| crystal | symmetry | system | method | result |
|---|---|---|---|---|
| Rb2HgSnS4 | C2 | (10-1) facet | r²SCAN | E_surf 0.29 J m-2 |
| ordered MgTe0.25Se0.75 | R3m | - | HSE | average volume per atom 28.1 Å³ per atom |
| Y4N3 | R-3m | - | r2SCAN+D4 | density ρ 5.48 g/cc; energy relative to competing phases 23 meV/atom; DOS at EF 0.22 per eV per atom |
| HfZr2N2 | C2/m | (101) facet | r²SCAN | E_surf 1.81 J m-2 |